Within r2SCAN+rVV10, TiBr4 adsorbed on clean copper (111) surface (0.88 nm² supercell) is found to have a shortest distance from the molecule's Ti to the surface's Cu of 2.32 Å, a shortest distance from the molecule's Br to the surface's Cu of 2.55 Å, an elongation of the molecule's most stretched Ti-Br bond on adsorption of 11 % and a net Bader charge of the adsorbed molecule of -0.50 e.